DFT results

Formula  Case  Functional  Remark  Isotropic hyperfine constant a_iso for C-13 on the atom carrying the most spin, charge state +1 [MHz]
V_Si near the interface of 4H-SiC with SiO2 on both polar c-plane faces  3.8 Å into the 4H-SiC from interface 2, the C face, (000-1), of 4H-SiC against SiO2, at a site bonded to 4 C  HSE06 hybrid DFT  one site in one model; the defect moves or rebonds away from this site; this method missed its lab check  120.8